PBE0-D3(BJ)//ωB97X-D3(BJ) run on gaseous nPrCHO, name: butanal finished: vertical ionization energy = 9.74 eV, adiabatic ionization energy (AIE) = 9.50 eV
PBEsol run on Al at the coincidence interface of Ru(0001) with β-Si3N4(0001), one solute atom per 1.58 nm², matched at 25:3 surface cells, rotated by 30°, Si3N4 strained by 2.6% and 2.6% (remark: the same calculation in r2SCAN missed its lab check; an idealized interface, with no sites tried inside the Si3N4) finished: Rice-Wang ΔW_sep per solute, solute retained on the cleaved Ru surface (< 0 embrittling) = -0.24 eV
rev-vdW-DF2 run on the reaction N2* → 2 N* on Mo(110) (remark: not checked against measurements) finished: energy of reaction with all species adsorbed separately = -1.97 eV
scalar-relativistic r2SCAN run on Na + Cl system (two neutral atoms in free space), lowest electronic state found, spin-unrestricted finished: net number of unpaired spins at a separation of 0.35 Å = 4, net number of unpaired spins at a separation of 0.4 Å = 4, net number of unpaired spins at a separation of 0.45 Å = 2, net number of unpaired spins at a separation of 0.5 Å = 0.00, net number of unpaired spins at a separation of 0.6 Å = 0.00, net number of unpaired spins at a separation of 0.7 Å = 0.00
r2SCAN+rVV10 run on ZrO₂ with an amorphous structure, reaction Zr-O + HCl → Zr-Cl + H-O of one molecule with one Zr-O bond, at one 1.94 Å bond picked for a low transition state and for a low product, with the attacked Zr bonded to 6 O, and the leaving O to 2 Zr at an angle of 150° to the bond (remark: this method missed its lab check on reaction energies; a learned potential made the glass; other bonds change too; the search is unsure in glasses with a metal; the molecule falls apart with no barrier; includes a lasting rearrangement of the glass) finished: reaction energy ΔE referenced to the isolated molecule and the bare glass, negative if favorable = -0.75 eV
HSE06 run on cubic Y₂O₃ (Ia3̄, No. 206), As_O finished: shortest As–Y separation, defect charge -1 = 2.53 Å, Δr(As) from the lattice site, q = -1 = 0.69 Å
PBEsol run on Sc at the (11-21)[1-100] symmetric tilt grain boundary in hcp Ru, one solute atom per 0.84 nm² (remark: only its sign in r2SCAN was checked against measurements) finished: Rice-Wang ΔW_sep per solute, no solute migration to a better surface site after cleavage (< 0 embrittling) = -1.21 eV
LAK run on ZrNiAl-type ScRuSi, r2SCAN structure finished: ballistic conductance per unit area across the (0001) plane = 0.377 ×10¹⁵ S/m², ballistic conductance per unit area across the (101̄0) plane = 0.0730 ×10¹⁵ S/m², ballistic conductance per unit area across the (112̄0) plane = 0.0721 ×10¹⁵ S/m², ballistic conductance per unit area across the (101̄1) plane = 0.328 ×10¹⁵ S/m²
rev-vdW-DF2 run on interstitial nitrogen impurity just beneath the (110) face of tungsten, 1.8 N atoms/nm², most stable site 2.15 to 4.3 Å deep finished: vibrational wavenumber of N in the frozen host (lowest of its three modes) = 386 cm⁻¹, ν_mid(N) (middle of 3 modes, fixed host) = 405 cm⁻¹, wavenumber ν̃ of the highest of three localised nitrogen vibrations in a static lattice = 881 cm⁻¹
DD-PBE0 run on an O vacancy in amorphous InGaZnO4 of low density (5.24 g/cm³), 168-atom sample no. 8, Fermi level at the conduction band minimum, against ½O2 (remark: a learned potential made the glass; not checked against measurements; corrected for the glass's own relaxation) finished: formation energy at the most stable site in charge state 0 = 2.76 eV
RPBE ΔSCF on r2SCAN+rVV10 geometries run on clean NiAl(110), N atom (bonded to H and 2 C, and to Al of the surface) of intact adsorbed HNEtMe, coverage 1.08 per nm² (remark: not checked against measurements) finished: core-level N 1s binding-energy shift (relative to N bonded to H and 2 C in gaseous HNEtMe, after adding the adsorbate-free surface's work function) = 0.20 eV
ωB97M-V without VV10//ωB97X-D3(BJ) run on gaseous Al(NH2)2, name: diamidoaluminium (remark: not checked against measurements) finished: electronic contribution to the mean static polarizability = 8.39 Å³
PBEsol on HSE06 geometries run on diamond cubic Si (Fd-3m), interstitial Zr, charge +1, spin 3/2, about Td symmetry, nucleus: Si with 4 Si at 2.32 to 2.47 Å and 1 Zr at 2.53 Å, 2.53 Å from the atom with the most spin, mean of 4 alike finished: net unpaired spin inside the atomic Voronoi polyhedron = 0.074 electrons
PBEsol on HSE06 geometries run on wurtzite GaN (P63mc), Si on Ga's site next to a vacancy of Ga, charge -1, spin 1/2, about C1 symmetry finished: total net spin on gallium atoms = 0.01 electrons, total net spin on nitrogen atoms = 0.99 electrons, total net spin on silicon atoms = 0.00 electrons
r2SCAN run on Sn_Co substitution at the Σ11 (113)[11̄0] STGB in CaF2-type CoSi₂, 1.07 solute atoms per nm² (remark: not checked against measurements) finished: E_seg (best site, relative to the matching site in bulk CoSi₂, negative if bound) = -0.96 eV
PBE0-D3(BJ)//ωB97X-D3(BJ) run on gas-phase dissociative ionization e⁻ + Ga(CH2Ph)Cl2 → Ga(CH2Ph)Cl + Cl⁺ + 2 e⁻ (remark: not checked against measurements) finished: Eth (thermochemical, 0 K) = 17.18 eV
RPBE on rescaled r2SCAN geometries run on TiSi (Pnma, No. 62), isolated 1.3 nm thick (100) slab, 16 atomic layers, both faces Ti-terminated and cut 0.86 Å above the next Si layer, 300 K, current along [001] (remark: not checked against measurements; very sensitive to the Fermi level) finished: G_ball/W (ΔEF = -0.2 eV) = 5.61 G₀/nm, G_ball/W (ΔEF = -0.1 eV) = 5.45 G₀/nm, G_ball/W (ΔEF = +0.1 eV) = 4.72 G₀/nm, G_ball/W (ΔEF = +0.2 eV) = 6.36 G₀/nm
r2SCAN run on 4H-SiC, C_Si-Cᵢ complex, 4H polytype, charge +1, Cs symmetry, local vibrational mode: the highest of 7, shared by the defect's C and C finished: ¹²C→¹³C isotope shift of the harmonic frequency with both defect C atoms substituted = -55.0 cm⁻¹
binary-encounter-Bethe (BEB) theory on Hartree-Fock orbitals with an ωB97M-V threshold run on gaseous ZnEt(NMe2), name: (dimethylamido)(ethyl)zinc (remark: not checked against measurements) finished: electron-impact total ionization cross section (TICS) at 50 eV = 15.5 Å², electron-impact total ionization cross section (TICS) at 70 eV = 16.5 Å², electron-impact total ionization cross section (TICS) at 100 eV = 16.2 Å², electron-impact total ionization cross section (TICS) at 200 eV = 13.2 Å², electron-impact total ionization cross section (TICS) at 500 eV = 8.04 Å², electron-impact total ionization cross section (TICS) at 1000 eV = 4.99 Å²
LAK + Landauer transport run on the Σ21 (111) twist grain boundary in fcc Rh (remark: the same calculation in r2SCAN missed its lab check) finished: AR = 0.276 fΩ m², 1 − T̄ (T̄ = mean electron transmission probability) = 38.1 %, area-normalised Landauer conductance, G/A = 1.383 ×10¹⁵ S/m²
HSE06 + Boltzmann transport with a constant relaxation time run on SrCo₂Al₉ (P6/mmm, No. 191), r2SCAN structure (remark: the same calculation in r2SCAN missed its lab check on Hall coefficients for a constant mean free path) finished: ordinary low-field Hall coefficient RH for B ∥ a at 295 K (negative for electrons) = 11.8 ×10⁻¹⁰ m³/C, low-field ordinary Hall coefficient RH at 295 K for B ∥ c = 10.6 ×10⁻¹⁰ m³/C, ordinary Hall coefficient R0 in the weak-field limit at 295 K, averaged over directions (negative for electron-like carriers) = 11.4 ×10⁻¹⁰ m³/C
transition-state theory on r2SCAN+rVV10 run on Ge(111):Cl (1 Cl per top Ge), etch step (*Ge)3GeCl + H2O(g) + H2O(g) → (*Ge)3Ge(OH) + HCl(g) + H2O(g) (H2O replacing Cl, with a second H2O as the proton's relay), 1.25 nm² cell (remark: this method missed its lab check on barriers; a lower path may exist; the products lie above the transition state) finished: log base 10 of the per-second reaction rate constant of the adsorbed species at 25 °C = -2.4, log base 10 of the per-second reaction rate constant of the adsorbed species at 250 °C = 2.4, log base 10 of the per-second reaction rate constant of the adsorbed species at 600 °C = 4.9
r2SCAN run on vacant O site near the interface of (001)-oriented monoclinic HfO₂ on amorphous SiO₂, 0.5 Å into the monoclinic HfO2 from interface 2 (remark: one site in one model; shallow levels aren't counted; includes a wider rearrangement of the stack) finished: stable charge state (EF at VBM of monoclinic HfO₂) = 2 e, thermodynamically stable charge q with EF at EC of monoclinic HfO₂ = -1 e
ωB97M-V//ωB97X-D3(BJ) run on ionizing electron–TiO(OH) collision in the gas phase that yields the TiO cation, a neutral OH fragment and 2 free electrons (remark: not checked against measurements) finished: Eth (thermochemical, 0 K) = 11.46 eV
ωB97M-V//ωB97X-D3(BJ) run on product complex of the gas-phase silylation MoO2(acac)2 + SiH4 → MoO2(SiH3)(acac) + Hacac, singlet; Hacac: acetylacetone (enol), acac: acetylacetonate (remark: not checked against measurements) finished: enthalpy at 298 K with respect to the infinitely separated reactants = 42.4 kJ/mol
r2SCAN ΔSCF run on amorphous In-Ga mixed oxide with a molar In-to-Ga ratio of 1:1, Ga atom (neighbours O at 1.80, 1.86 and 1.89 Å; H at 1.62 Å; nearest metal Ga at 2.83 Å; 1.62 Å from the defect) at an O vacancy holding one H (charge -1; as H on metal; the missing O was bonded to 1 In and 2 Ga; nearest metals Ga at 1.9 Å, Ga at 2.0 Å, In at 2.2 Å, In at 3.1 Å and Ga at 3.2 Å) (remark: not checked against measurements; a learned potential made the glass; it may ionize in a larger cell; metals trap two of the electrons, and in HSE06 such forms are almost never as stable as charge +1; without the cell's charged background, about 0.2 eV higher per unit of positive charge) finished: gallium 2p core-level binding energy minus its mean value in the film without defects = -0.10 eV
PBEsol run on Σ5 (210)[001] symmetric tilt grain boundary of Cu3Au-type Al₃Sc with substitutional Ag on Al sites, 0.89 solute atoms per nm² (remark: not checked against measurements) finished: E_seg (best site, relative to the matching site in bulk Al₃Sc, negative if bound) = -0.55 eV
ωB97M-V//ωB97X-D3(BJ) run on gaseous ZnEt(CF3), name: ethyl(trifluoromethyl)zinc (remark: not checked against measurements) finished: adiabatic ionization energy (AIE) = 9.22 eV, adiabatic EA = 0.20 eV, vertical detachment energy of the anion = 1.14 eV
PBE0-D3(BJ) on r2SCAN+rVV10 geometries run on hydrogenated amorphous silicon carbonitride (SiCN:H) with 39% H (modelled as Si36N22C28H54), reaction Si-CH3 + H2S → Si-SH + CH4 of one molecule with one Si-CH3 bond, at one 1.87 Å bond picked as typical, with the attacked Si bonded to 1 H and 3 C, and the leaving C to 3 H and 1 Si at angles of 105°, 113° and 114° to the bond (remark: the glass is a bond-switching model; the highest of 2 saddles) finished: calculated electronic gap of the cell at k = 0 in the transition state (TS) = 3.37 eV
HSE06 run on an O vacancy in amorphous In-Ga-Zn oxide (In:Ga:Zn = 5:1:3), 168-atom sample no. 1, Fermi level at the conduction band minimum, against ½O2 (remark: a learned potential made the glass; not checked against measurements; a lower path may be missing) finished: sum of the lowest formation energy and the long-range migration barrier, charge +2 = 2.62 eV
PBEsol run on NiSi (Pnma, No. 62), random substitution of silicon by germanium, 6.2 per 100 lattice sites, or 12% of the Si sites finished: rms displacement u_rms of atoms from their lattice sites = 0.04 Å, largest principal strain against the perfect crystal at equal volume (in any cell, uncertain by up to 2 points) = 0.7 %
RPBE + transition-state theory with a kT/h prefactor run on near-interface oxygen vacancy in a-Al₂O₃/a-In₃GaZn₂O₈, 0.4 Å into the amorphous In3GaZn2O8 from interface 1, total charge 0, reaction: the O vacancy + H2 → 2 H on its cations (remark: one path at one site in one model; not checked against measurements) finished: log10 of the zero-point-energy-corrected forward reaction frequency in Hz (s⁻¹) at 125 °C = 5.8, log10 of the zero-point-energy-corrected forward reaction frequency in Hz (s⁻¹) at 400 °C = 8.9, log10 kr (s⁻¹, ZPE-corrected, T = 125 °C) = 2.0, log10 kr (s⁻¹, ZPE-corrected, T = 400 °C) = 6.7